Calculated properties

crystal	symmetry	method	result
Ti3Si	I4/mmm	r2SCAN	nearest neighbours (Ti–Si) 2.72 Å; nearest neighbours (Ti–Ti) 2.72 Å
Ti3NiIr2Ga3	P-62m	r2SCAN	shear modulus 96.5 GPa; Young's modulus 247 GPa; Poisson ratio 0.28; density 10.1 g/cm³; hydrostatic bulk modulus 188 GPa; universal anisotropy index 0.04
Cs2 F6 K1 Tl3	#12	r2SCAN shifted to the HSE06 gap	onset of direct absorption at 1 per μm 4.61 eV; theoretical onset above band gap 0.03 eV; onset of direct absorption at 10 per μm 4.95 eV; direct absorption at 589 nm 0.00 per μm; efficiency of an ideal solar cell 0.5 μm thick by direct absorption 0.0 %
Ce1 K1 Te4	#125	r2SCAN+rVV10	energy of formation -1.13 eV per atom